First-principles data

## AlInGa2S6 (R3)
SCAN results
remark: doubtful: it includes the strain energy of another functional's geometry
formation energy per atom: -0.8 eV atom⁻¹

## Sc2Al (P63/mmc), (11-20) face, 4.9 Å thick film
DFT-PBE results
work function: 3.4 eV

## MoSiC2 (R3m)
PET-OMat-S (machine-learned potential) results
Voigt–Reuss–Hill shear modulus: 66.31 GPa
Hill Young's modulus E_H: 179.3 GPa
second-order elastic constant C11: 291.6 GPa
second-order elastic constant C12: 133.3 GPa
second-order elastic constant C13: 147.6 GPa
second-order elastic constant C33: 399.2 GPa

## MgHf2O5 (Cmcm)
DFT-r2SCAN results
cell volume per atom: 13 A^3/atom